Computed values

Task: estimate the DFT-PBEsol result for GaNi2Cu2Zr (Imm2).
Answer: V/N 13.0 Å³/atom

Q: What does DFT-PBEsol give for GeSi3 (P-4m2) (-0.75% biaxial strain parallel to (001)) (remark: doubtful: two programs disagree under PBEsol)?
A: The average κL at 300 K is 73.02 W/(m K), the lattice contribution to the c-axis thermal conductivity at 300 K is 67.73 W/(m K) and the lattice thermal conductivity (κxx + κyy + κzz)/3 at 300 K with one isotope per element is 80.47 W/(m K).
Measurements on Si0.75Ge0.25 (alloy, amorphous) find a thermal conductivity of 0.76 W/(m K) (film, differential 3-omega) and a thermal conductivity of 0.76 W/(m K) (298 K, sputtered film, out-of-plane).

Task: estimate the MACE-MPA-0 (machine-learned potential) result for Ag2SrTe2 (P-3m1).
Answer: lowest zone-center optical phonon frequency (negative if imaginary) 28.10 1/cm

Task: estimate the DFT-PBEsol result for AlSc2Y2N5 (R3m) ([1-100] axis strained uniaxially by -2%) (remark: doubtful: the gap is so narrow that the bands may be crossed or inverted).
Answer: theoretical band gap 0.04 eV